Simulation summary

r²SCAN predicts that Cs2NdNpO6 [Fm-3m] has a density-of-states mass of conduction electrons of 45 m0, an effective conduction band density of states (300 K) of 7.7e+21 cm^-3, a CB1–CB2 separation of 0.75 eV, a valence-band hole effective mass of 2.9 m0, a density of states effective mass of holes of 10 m0 and a 300 K effective density of valence-band states N_V of 8.3e+20 cm^-3.
HSE06 gives TbErW2N6 [C2/c] (remark: 4f levels left out) a calculated E_g (direct) of 3.57 eV, a calculated E_g (with SOC) of 3.33 eV and a calculated smallest direct gap including spin–orbit coupling (SOC) of 3.51 eV.